{"formula": "HfSTe", "sg": "P3m1, No. 156", "case": "P dopant on a S site (PS), site fraction 1/9", "xc": "PBE+D3(BJ)", "electronic density of states near the Fermi level (within about 0.4 eV) [states/eV per atom]": 0.186}
{"formula": "rubidium hexafluorostannate (Rb₂SnF₆)", "sg": "P3̄m1, No. 164", "case": "(101̄0) face, film 21.4 angstroms in thickness", "xc": "PBE0@PBE", "calculated min. direct gap [eV]": 8.235}
{"formula": "TaAg₄W₃", "sg": "Im3̄m, No. 229", "xc": "EAM (force field)", "average volume per atom [Å³/atom]": 16.8}
{"formula": "SiGe", "sg": "I4̄m2, No. 119", "case": "(100) face, H-terminated 5.9 Å slab", "xc": "PBEsol", "ionization energy [eV]": 4.66}
{"formula": "Ga₄AlP₅", "sg": "Imm2, No. 44", "xc": "SevenNet-l3i5 (machine-learned potential)", "bulk modulus K [GPa]": 76}
{"formula": "Sr₂SeS", "sg": "P4/nmm, No. 129", "case": "Sb dopant on a Se site (SbSe) (site 2 of 2), 25% Sb doping", "xc": "r²SCAN", "remark": "doubtful: the moment doesn't fit the electron count, so bands are partly filled on this k-mesh", "total spin moment ms of the cell [μ_B]": 0.664, "largest on-site spin moment [μ_B]": 0.208}
{"formula": "Zr2Ti3N5", "sg": "R-3m", "case": "Sn substituting for Ti (site 1 of 2), 1 in 12", "xc": "r²SCAN", "substitution energy [eV]": 6.66}
{"formula": "TaVWN₃", "sg": "P6̄, No. 174", "xc": "revTPSS", "electronic density of states near the Fermi level (within about 0.4 eV) [states/eV per atom]": 0.556}
{"formula": "Ti4Si3Ge", "sg": "Pmmm", "xc": "PBEsol", "E_f [eV/atom]": -0.59}
{"formula": "BiSbI₆", "sg": "P312, No. 149", "case": "sheet, 1 ML", "xc": "r2SCAN+D3(BJ)", "cleavage energy [J m-2]": 0.17}
{"formula": "TaTiSi₂", "sg": "R3̄m, No. 166", "case": "(112̄0) face, film 7.1 angstroms in thickness", "xc": "PBEsol", "avg. NN distance rNN [Å]": 2.491, "slab thickness d between the centres of the outermost atoms [Å]": 5.908, "shortest nearest-neighbor distance [Å]": 2.437}
{"formula": "Sc3InN4", "sg": "I4/mmm", "case": "(100) surface, 4.5 Å film", "xc": "AM05", "remark": "doubtful: it includes the strain energy of another functional's geometry", "specific surface energy [J m-2]": 1.14}
{"formula": "diamond-cubic Ge", "sg": "Fd-3m", "case": "P substituting for Ge, 1 in 32", "xc": "PBEsol", "substitution energy [eV]": 0.57}
{"formula": "NbSiC₂", "sg": "P3m1, No. 156", "case": "N dopant on a C site (NC) (site 1 of 6), 5.56% N doping", "xc": "r²SCAN", "electronic density of states near the Fermi level (within about 0.4 eV) [states/eV per atom]": 0.173}
{"formula": "NbWSSe₃", "sg": "P3m1, No. 156", "case": "I dopant on a S site (IS), site fraction 1/4", "xc": "PBE+D3(BJ)", "electronic density of states near the Fermi level (within about 0.4 eV) [states/eV per atom]": 0.358}
{"formula": "BiSbSe₂Te", "sg": "R3m, No. 160", "xc": "r2SCAN+rVV10", "average volume per atom [Å³/atom]": 29.9}
{"formula": "GaAl2N3", "sg": "Cmc21", "case": "Mg substituting for Ga, 1 in 4", "xc": "PBE", "remark": "doubtful", "total spin moment ms of the cell [μ_B]": 0.382, "largest on-site spin moment [μ_B]": 0.039}
{"formula": "YSc₆InN₈", "sg": "Cmmm, No. 65", "case": "neutral Sc vacancy (VSc) (site 2 of 2), 32-atom simulation cell", "xc": "PBE", "remark": "doubtful: the moment doesn't fit the electron count, so bands are partly filled on this k-mesh", "total spin moment ms of the cell [μ_B]": 0.806, "largest on-site spin moment [μ_B]": 0.112}
{"formula": "YSc2AlN4", "sg": "I-4m2", "xc": "MACE-MPA-0+D3(BJ) (machine-learned potential)", "frequency of the highest optical mode at Γ in the computed cell [cm^-1]": 639.7}
{"formula": "platinum diarsenide (PtAs₂)", "sg": "P3̄m1, No. 164", "case": "(101̄1) face, film 10.5 angstroms in thickness", "xc": "PBE", "WF [eV]": 4.60}
{"formula": "YVO4", "sg": "I41/amd", "case": "neutral V vacancy, 36-atom cell, from the pure elements", "xc": "PBEsol", "ΔEf [eV]": 12.35}
{"formula": "BeSiP₂", "case": "(11-20) film, approximately 11 Å thick, indexed in the ordered unit cell, with Sb on the outermost P sites", "xc": "LAK", "conduction band minimum below the vacuum level [eV]": 4.54}
{"formula": "zirconium trialuminide (ZrAl₃)", "sg": "Fmmm, No. 69", "xc": "PW91", "electronic density of states near the Fermi level (within about 0.4 eV) [states/eV per atom]": 0.284}
{"formula": "SnSiO4", "sg": "C2221", "xc": "vdW-DF2", "calculated energy gap [eV]": 2.25}
{"formula": "InGa2AlS6", "sg": "R3", "xc": "PBEsol", "E_f [eV/atom]": -0.69}
{"formula": "monoclinic GaAlO₃", "case": "(110) face, film 8.7 angstroms in thickness", "xc": "PET-OMAD-S (machine-learned potential)", "specific surface energy [J m-2]": 1.63}
{"formula": "WTiSi₂", "sg": "P6̄m2, No. 187", "case": "Ga dopant on a Si site (GaSi), 5.56% Ga doping", "xc": "PBE", "electronic density of states near the Fermi level (within about 0.4 eV) [states/eV per atom]": 0.527}
{"formula": "Ag₄GeCS₆", "sg": "Cm, No. 8", "xc": "SevenNet-0 (machine-learned potential)", "E_f [eV/atom]": -0.02}
{"formula": "In3Ga2As5", "sg": "Imm2", "xc": "PBE0", "calculated energy gap [eV]": 1.22}
{"formula": "Mg₂Zn₂Si₄P₃N₅", "sg": "P1, No. 1", "xc": "SevenNet-l3i5 (machine-learned potential)", "E_f [eV/atom]": -0.66}
{"formula": "Ga₂AlAs₃", "sg": "Imm2, No. 44", "case": "(100) face, film 10.0 angstroms in thickness", "xc": "r2SCAN+D3(BJ)-ATM", "calculated energy gap [eV]": 1.09}
{"formula": "VPtNi", "sg": "Pmmm, No. 47", "case": "neutral vanadium vacancy (Vac_V) (next to 2 Ni, 8 Pt and 2 V), 36-atom simulation cell", "xc": "PBEsol", "mean radial displacement of the defect's first coordination shell (positive outward) [Å]": -0.033, "greatest distance moved by any host atom [Å]": 0.120}